Task: estimate the r2SCAN+U result for MnV2O6 (space group C2/m).
Answer: G-modulus 27 GPa and elastic modulus 66 GPa

Q: What does r2SCAN give for Bi₂CaMg₂Sn₂Y (space group P4mm)?
A: The G-modulus is 30 GPa and the elastic modulus is 72 GPa.

Task: estimate the r2SCAN result for AlGe₂K₃Na₂S₈ (space group P1̄).
Answer: G-modulus 9 GPa and elastic modulus 22 GPa

Q: What does r2SCAN+rVV10 give for Au₂MoO₄ (space group C222)?
A: The G-modulus is 16 GPa and the elastic modulus is 43 GPa.

Task: estimate the r2SCAN+rVV10 result for Ga₇InLi₈Te₁₆ (space group P4̄).
Answer: G-modulus 14 GPa and elastic modulus 36 GPa

Task: estimate the r2SCAN result for InS (space group Pbca).
Answer: G-modulus 18 GPa and elastic modulus 42 GPa

Task: estimate the r2SCAN+rVV10 result for Rb6PdGe4Cl24 (space group C2/m).
Answer: G-modulus 5 GPa and elastic modulus 13 GPa

Q: What does r2SCAN give for P₄PtSi (space group P2₁/c)?
A: The G-modulus is 111 GPa and the elastic modulus is 268 GPa.

Task: estimate the r2SCAN result for hexagonal WC (space group P-6m2).
Answer: G-modulus 297 GPa and elastic modulus 715 GPa
Experimentally, it has a shear modulus of 262 GPa (298 K) and a Young's modulus of 696 GPa (simple hexagonal).

Task: estimate the r2SCAN+rVV10 result for SbAsSe3 (space group P3m1).
Answer: G-modulus 18 GPa and elastic modulus 46 GPa

Q: What does r2SCAN give for B₄Cr₃SiV (space group Imm2)?
A: The G-modulus is 196 GPa and the elastic modulus is 482 GPa.

Q: What does r2SCAN give for Mn₂O₂₁Pb₇Si₆ (space group R32)?
A: The G-modulus is 30 GPa and the elastic modulus is 76 GPa.

Q: What does r2SCAN+rVV10 give for Al₂N₄OSiW (space group P3m1)?
A: The G-modulus is 88 GPa and the elastic modulus is 218 GPa.

Task: estimate the r2SCAN result for CoGePa (space group P6₃mc).
Answer: G-modulus 41 GPa and elastic modulus 114 GPa

Task: estimate the r2SCAN result for AsSbZn₂ (space group Pca2₁).
Answer: G-modulus 39 GPa and elastic modulus 97 GPa

Task: estimate the r2SCAN+rVV10 result for Cs₇LiPb₈ (space group Pa3̄).
Answer: G-modulus 5 GPa and elastic modulus 13 GPa

Task: estimate the r2SCAN+rVV10 result for InSe (space group Pnnm).
Answer: G-modulus 20 GPa and elastic modulus 50 GPa

Q: What does r2SCAN give for 2H-CSi?
A: The G-modulus is 201 GPa and the elastic modulus is 466 GPa.
In the lab, CSi (alpha, P63mc) shows a shear modulus of 192 GPa (293 K). In the lab, CSi (α, P63mc) shows a Young's modulus of 414 GPa (ceramic).

Q: What does r2SCAN+rVV10 give for CdGe₆Te₇ (space group R3m)?
A: The G-modulus is 19 GPa and the elastic modulus is 49 GPa.

Task: estimate the r2SCAN result for Al₄AuCu (space group P4/mmm).
Answer: G-modulus 53 GPa and elastic modulus 136 GPa

Task: estimate the r2SCAN result for GeO₂ (space group I4̄2d).
Answer: G-modulus 19 GPa and elastic modulus 47 GPa
Experimentally, GeO2 (amorphous, vitreous) has a Young's modulus of 43.3 GPa (298 K). Experimentally, GeO2 (tetragonal, P42/mnm) has a shear modulus of 150 GPa (isotropic average).

Task: estimate the r2SCAN result for S₅Sc₇Si (space group Cmcm).
Answer: G-modulus 56 GPa and elastic modulus 141 GPa

Q: What does r2SCAN give for FeSn2GeS4 (space group P1)?
A: The G-modulus is 42 GPa and the elastic modulus is 104 GPa.

Task: estimate the r2SCAN result for H₄LiPd₃ (space group Pbam).
Answer: G-modulus 25 GPa and elastic modulus 69 GPa

Task: estimate the r2SCAN+rVV10 result for AsCd₂Sb (space group P2₁2₁2₁).
Answer: G-modulus 23 GPa and elastic modulus 61 GPa

Task: estimate the r2SCAN result for Ca2MgGe2 (space group P4/mbm).
Answer: G-modulus 38 GPa and elastic modulus 90 GPa

Task: estimate the r2SCAN+rVV10 result for Cd₄SeTe₃ (space group Pmm2).
Answer: G-modulus 14 GPa and elastic modulus 37 GPa

Q: What does r2SCAN+rVV10 give for Cu₆HfITaTe₇ (space group R3m)?
A: The G-modulus is 23 GPa and the elastic modulus is 56 GPa.

Q: What does r2SCAN give for Ca4LaIr (space group I4/m)?
A: The G-modulus is 14 GPa and the elastic modulus is 36 GPa.

Task: estimate the r2SCAN result for CuSiTe₂ (space group P3m1).
Answer: G-modulus 25 GPa and elastic modulus 66 GPa

Q: What does r2SCAN+rVV10 give for KNaLi2Mg2Si2S8 (space group P-4)?
A: The G-modulus is 18 GPa and the elastic modulus is 47 GPa.

Q: What does r2SCAN give for AlOs₂Ti (space group P4/mmm)?
A: The G-modulus is 120 GPa and the elastic modulus is 312 GPa.